compound  symmetry  case  method  remark  result
surface reaction CCHCH2CHCCH2CH2CHO* + O* ⟶ CCHCH2CCCH2CH2CHO* + OH* on the Ru(0001) slab  -  -  rev-vdW-DF2  this method missed its lab check  E_a relative to separately adsorbed reactants 1.33 eV
Co(CO)3(NO) adsorbed on α-cristobalite SiO2(101) with 2.4 OSiMe3 and 2.4 OH per nm²  -  coverage 0.61 per nm², intact  RPBE-D3//r2SCAN+rVV10  not checked against measurements; one of several forms of this termination  adsorption energy E_ads (negative = exothermic) -0.47 eV
monoclinic HfO2(-111) hydroxylated to 2.3 bridged and 2.3 terminal OH groups/nm²  -  surface Hf atom (bonded to 6 O, and to Cl of the adsorbate; 1.6 Å below the adsorbate-free surface's top heavy atom; one of 2 alike) beside the adsorbed product of the step O-H* + TiCl4 → O-TiCl3* + HCl, surface coverage 0.76 nm⁻²  r2SCAN on r2SCAN+rVV10 geometries  the product may have lower forms  ground-state q_Bader(Hf) 2.64 e; atoms-in-molecules (AIM) charge on Hf with the core vacancy present and its charge counted 2.78 e
W (110), bare  -  reaction Mo(C6H6)2 → C12H11Mo* + H* (by C-H scission) at a full inhibitor layer of acetic acid (bound by AcOH → C2H3O2* + ½ H2; 7.4 per nm²), supercell area of 1.48 nm²  optB88-vdW//r2SCAN+rVV10  not checked against measurements; from a constrained structure, not a true saddle; the inhibitors move aside, over an unknown barrier  activation barrier from the adsorbed state 7.12 eV
amorphous InGaZnO4 of low density (5.53 g/cm³)  -  O atom (bonded to 1 In, 1 Ga and 1 Zn; 3.06 Å from the defect) at an O vacancy (charge +2; the missing O was bonded to 1 In, 1 Ga and 1 Zn; nearest metals Ga at 1.8 Å, Zn at 1.8 Å, In at 2.2 Å, Zn at 2.8 Å and Zn at 3.3 Å)  HSE06 on r2SCAN geometries  such values missed their lab check; a learned potential made the glass  oxygen-17 quadrupolar coupling C_Q 4.51 MHz
F adatom on fcc Rh(110), one per surface cell  -  surface area per cell: 123 Å²  PBEsol + Boltzmann transport  the same calculation in r2SCAN missed its lab check  degree of diffuse electron scattering, 1 - p (0 when purely specular) 0.548; resistivity size-effect coefficient per surface, Δρ × t, thick-film limit, average over current directions 3.29 μΩ cm nm; one surface's contribution to (ρ − ρ_0)d in a thick film with current along [1-10] 2.51 μΩ cm nm; one surface's contribution to (ρ − ρ_0)d in a thick film with current along [001] 4.07 μΩ cm nm; non-specular (diffuse) scattering cross section per defect 8.3 Å²; surface-defect resistivity increase times thickness, referred to the clean surface, per 1 nm⁻² of defects 0.50 μΩ cm nm
rock-salt MgO with 1 Be for Mg in 16 formula units  -  (001) film at +2% biaxial strain, space group Cm, pseudocubic axes a ≤ b  DFT (LDA)  not checked against measurements; includes local shifts around the defects  average Mg polar off-centering along a 0.021 Å; polar displacement parallel to b averaged over magnesium sites 0.021 Å; c component of the average Mg polar displacement 0.014 Å; polarization P from ionic displacements and formal charges 11.8 μC/cm²
iridium (111) face carrying 25% of a monolayer of O  -  -  RPBE  the added element's arrangement is assumed  work function 5.51 eV
clean TiN(100)  -  reaction [C6H5S]* + Ru(tmm)(CO)3 → [C6H5S]Ru(tmm)(CO)2* + CO (Ru(tmm)(CO)3 = tricarbonyl(trimethylenemethane)ruthenium) at a full inhibitor layer of benzenethiol (bound by PhSH → C6H5S* + ½ H2; 2.8 per nm²), supercell area 1.78 nm², p_gas = 10 Pa  transition-state theory on optB88-vdW//r2SCAN+rVV10  not checked against measurements; the separated products may be too high; with estimated vibrations  Arrhenius activation energy for desorption of the gaseous product at 250 °C 0.76 eV; decadic logarithm of the rate constant for release of the gaseous product from the surface in s⁻¹ at 250 °C 8.4
Si(100)-(2×1) with one Si–NH2 and one Si–H per dimer and all Si–NH2 sites along the same edge of the row  -  reaction Si-H* + SiMe3(NMe2) → Si-NMe2* + SiHMe3 (SiMe3(NMe2) = (dimethylamino)trimethylsilane), supercell area 1.18 nm², p_gas = 10 Pa  transition-state theory on r2SCAN+rVV10  this method missed its lab check on sticking probabilities; a higher saddle may lie on the way; an unconfirmed saddle; from a constrained structure, not a true saddle; with estimated vibrations  log10 of the attempt frequency for reaction from the adsorbed state in s⁻¹ at 250 °C 9.5; lg(k/s⁻¹) for the reaction starting from the adsorbed state, 250 °C -4.9
LaIrP  I41md  r2SCAN structure  LAK + Boltzmann transport with a constant relaxation time  the same calculation in r2SCAN missed its lab check on Hall coefficients for a constant mean free path; a component's sign depends on the scattering that is assumed  ordinary Hall coefficient R_0 at 295 K in a weak field parallel to a (negative for electron-like carriers) 1.10 ×10⁻¹⁰ m³/C; low-field ordinary Hall coefficient R_H at 295 K for B ∥ c -0.708 ×10⁻¹⁰ m³/C; direction-averaged initial slope dρ_H/dB of the ordinary Hall resistivity at 295 K (negative if electron-like) 0.500 ×10⁻¹⁰ m³/C
gaseous SeClBr  -  -  PBE0-D3(BJ)  -  molecular dipole 0.90 D; E_HOMO -6.92 eV; computed ε_LUMO − ε_HOMO 4.02 eV; zero-point vibrational energy 5.2 kJ mol⁻¹; standard molar entropy at 298 K 312 J/(mol K); strongest infrared absorption peak, harmonic wavenumber 422 cm-1
a-InGaZnO (In:Ga:Zn = 2:2:1)  -  O atom (neighbours Ga at 1.81 Å (which has 4 O), Zn at 2.00 Å (5 O), In at 2.16 Å (5 O); 2.41 Å from the defect) at interstitial H (charge -1; as H on metal; nearest metals Zn at 1.6 Å, In at 2.1 Å, Ga at 2.7 Å, In at 2.8 Å and In at 3.3 Å)  r2SCAN ΔSCF  not checked against measurements; a learned potential made the glass; usually not the lowest form at this charge; includes a lasting rearrangement of the glass; without the cell's charged background, about 0.2 eV higher per unit of positive charge  O 1s XPS binding energy shift vs. the mean over O atoms in the defect-free film -0.69 eV
Mo(110) with one threefold-site O atom per two top-layer Mo atoms (2×1 periodicity)  -  surface Mo atom (bonded to 2 O, H and 10 Mo; 1.1 Å below the adsorbate-free surface's top heavy atom) beside the adsorbed product of the step NH3 → NH2* + H* (NH3 dissociates at a bond to H), surface coverage 0.89 nm⁻²  PBEsol ΔSCF on r2SCAN+rVV10 geometries  the product may have lower forms  Mo 3d5/2 core-level binding energy (CLBE, Fermi-level reference, aligned to one measured peak) 228.23 eV; ΔBE(Mo 3d5/2) vs. the substrate peak 0.34 eV
HfN  Fm-3m  dissolved Co, rich limits set by the pure elements or spontaneous vacancies, ignoring other compounds  RPBE on r2SCAN geometries  not checked against measurements  equilibrium interstitial diffusion activation energy Q in the Hf-rich limit, measured from its lowest-energy site 4.75 eV; equilibrium interstitial diffusion activation energy Q in the N-rich limit, measured from its lowest-energy site 4.72 eV
reaction hfac* → CF3CCHC(CF3)O* + O* on Al-terminated θ-CuAl2(001)  -  hfac: hexafluoroacetylacetonate  harmonic transition-state theory on RPBE//rev-vdW-DF2  the surface itself rearranges  base-10 logarithm of the forward reaction rate constant in s⁻¹ at 200 °C 11.0; base-10 logarithm of the forward reaction rate constant in s⁻¹ at 300 °C 11.4; base-10 logarithm of the forward reaction rate constant in s⁻¹ at 400 °C 11.7; log10 k_b (s⁻¹ per site, unit coverages) at 300 °C -1.2
O-vacancy defect near the interface of an amorphous SiO2 film on amorphous InGaZnO4 (model #2)  -  1.2 Å into the amorphous InGaZnO4 from interface 1, total charge +1, reaction: H in the O vacancy → the vacancy + H on a nearby anion  DFT-r2SCAN  one path at one site in one model; the products have a lower arrangement; only H's modes are counted; not checked against measurements  ZPE correction to the forward barrier (H) -0.059 eV; ZPE correction to the forward barrier (D) -0.042 eV; zero-point energy correction to the reverse barrier for hydrogen -0.181 eV; zero-point energy correction to the reverse barrier for deuterium -0.128 eV; ΔZPE of reaction for H 0.122 eV; ΔE_ZPE (reaction, D) 0.086 eV